With PBEsol + dilute-defect thermodynamics, we obtain for ZrSi2 (Cmcm) (0.2 at.% excess Zr) (remark: the same calculation in r2SCAN missed its lab check on diffusion in compounds; a lower path may exist) a Q_eff (Zr vacancy, ∥ c, 300 °C), formation plus migration of 8.70 eV, an effective diffusion activation energy parallel to c at 300 °C, divacancy mechanism, including formation and migration terms of 5.98 eV and an effective activation energy of Zr interstitial diffusion along the c axis at 300 °C (formation + migration) of 4.63 eV.